First-principles data

Compound, Space group, Method, Result
La2AgSeBr5, Pm, r²SCAN, enthalpy of formation -1.89 eV per atom
MoCu3Be8, P3m1, r²SCAN, mass density 5.31 g/cm^3; cohesive energy (E_coh) 4.03 eV per atom; total density of states (TDOS) at EF 0.341 per eV per atom
CaZnOSe, P63mc, r²SCAN with independent particles and HSE06's gap, ε∞ (IPA) 4.81; Abbe coefficient 17.7; spread in the absorption edge across light polarizations 0.53 eV; absorption coefficient at 589 nm 0.00 per μm
Cs3RbKI5, R3m, r²SCAN+rVV10, mass density 4.35 g/cm^3; energy relative to competing phases 18 meV/atom; cohesive energy (E_coh) 2.88 eV per atom
Li5NdB16O28, P1, "r²SCAN, quasi-harmonic to first order", r2SCAN-calculated average linear thermal expansivity at T = 300 K 4.6 ×10⁻⁶ K⁻¹; linear thermal expansivity α averaged from 300 K to 1000 K using the r2SCAN meta-GGA 6.4 ×10⁻⁶ K⁻¹; r2SCAN Grüneisen parameter γ at 300 K 0.28; r2SCAN thermal pressure coefficient at 300 K 0.63 MPa/K
CaPd2As2, I4/mmm, r²SCAN+rVV10, mass density 7.16 g/cm^3; energy relative to competing phases 9 meV/atom; cohesive energy (E_coh) 4.25 eV per atom; total density of states (TDOS) at EF 0.35 per eV per atom
Cu6P2Se, I4/mmm, "PBEsol, Reuss's bound at 300 K", Reuss-averaged bulk modulus at 300 K (PBEsol) 110.9 GPa
Tc4CoGe3, P4/mmm, r²SCAN, volume per atom 13.5 Å³ per atom
ordered Mg0.25Cd0.75Se, P-43m, rev-vdW-DF2, calculated VBM–CBM gap 0.90 eV
SbOBr, P4/nmm, vdW-DF3-opt2, net magnetic moment μ 0.00 μB/atom
CsCrCl3, Pm-3m, r²SCAN+rVV10, net magnetic moment μ 0.80 μB/atom
Hg3SO4, Cm, r²SCAN+rVV10, mass density 8.27 g/cm^3; energy relative to competing phases 14 meV/atom; cohesive energy (E_coh) 3.02 eV per atom
YAg4, I4/m, LDA, net magnetic moment μ 0.00 μB/atom
KNa2Bi, Pnma, r²SCAN with spin-orbit coupling, r2SCAN+SOC band gap 0.00 eV
CsInI3, Pm-3m, r²SCAN+rVV10, mass density 4.74 g/cm^3; energy relative to competing phases 25 meV/atom; cohesive energy (E_coh) 2.64 eV per atom; total density of states (TDOS) at EF 0.22 per eV per atom
BaAg2Bi2, P4/nmm, r²SCAN+rVV10, enthalpy of formation -0.47 eV per atom
NaLuSiO4, Pnma, r²SCAN, volume per atom 12.6 Å³ per atom
SbAsP2, Cm, r²SCAN+rVV10, calculated direct band gap 0.42 eV
MgHfF6, R-3, r²SCAN, calculated VBM–CBM gap 8.53 eV
IrZn, P-6m2, r²SCAN, electron-phonon resistivity at 300 K 8.7 μΩ·cm
Sc2RhPd, Fm-3m, PBEsol, mass density 7.40 g/cm^3; total density of states (TDOS) at EF 0.58 per eV per atom
LaAlSn, P-6m2, r²SCAN, volume per atom 26.8 Å³ per atom
KMgHF2, P-3m1, the Bethe-Salpeter equation (on r²SCAN's bands), total oscillator strength of the lowest bright exciton 8.99 per nm³; exciton singlet–triplet splitting 504.2 meV; oscillator strength of the first bright exciton along its strongest polarization direction 13.5 per nm³; BSE binding energy of the lowest singlet exciton 1.604 eV; E(first bright exciton) − E(S1) 0.000 meV
NaMgGa4, P-6m2, PBEsol, fully quasi-harmonic average linear thermal expansivity at 300 K using the PBEsol functional 36.8 ×10⁻⁶ K⁻¹; proportion of the expansion from γ > 0 modes offset by γ < 0 modes at 300 K in PBEsol 0.0 %